Calculated properties

PBEsol run on double perovskite Ba₂O₆UZn, point defect V_O×, calculated in a cell of 40 atoms finished: mean outward shift of the defect site's first shell of neighbours = 0.040 Å, largest shift of a host atom = 0.135 Å
r2SCAN run on InGa5Sb6 (R3), neutral In-on-Ga antisite (site 2 of 3), 24-atom cell finished: mean outward shift of the defect site's first shell of neighbours = 0.130 Å, largest shift of a host atom = 0.132 Å
r2SCAN run on Pb₂Se₅Sn₈Te₅ (P1, no. 1), point defect Se_Te× (site 1 of 5), calculated in a cell of 40 atoms finished: mean outward shift of the defect site's first shell of neighbours = -0.071 Å, largest shift of a host atom = 0.152 Å
r2SCAN run on TaRu6Al5 (Cmmm), neutral Ru vacancy (next to 6 Al, 6 Ru and 2 Ta), 36-atom cell finished: mean outward shift of the defect site's first shell of neighbours = -0.013 Å, largest shift of a host atom = 0.061 Å
r2SCAN run on ordered Cd₀.₂₅Zn₀.₇₅Te (P4̄m2, no. 115), point defect Zn_Cd×, calculated in a cell of 32 atoms finished: mean outward shift of the defect site's first shell of neighbours = -0.142 Å, largest shift of a host atom = 0.143 Å
r2SCAN run on Mg₁₄ZnSi (magnesium zinc silicide) (P6̄m2, no. 187), point defect V_Mg× (next to 10 Mg and 2 Zn), calculated in a cell of 32 atoms finished: mean outward shift of the defect site's first shell of neighbours = -0.058 Å, largest shift of a host atom = 0.222 Å
r2SCAN run on BaNi3Ge2 (P63/mmc), neutral Ni vacancy (12-fold site), 36-atom cell finished: mean outward shift of the defect site's first shell of neighbours = -0.011 Å, largest shift of a host atom = 0.205 Å
r2SCAN run on LiFePb₂O₆ (lithium iron lead oxide) (R3, no. 146), point defect V_O× (next to 1 Fe and 1 Li), calculated in a cell of 40 atoms finished: mean outward shift of the defect site's first shell of neighbours = 0.218 Å, largest shift of a host atom = 0.353 Å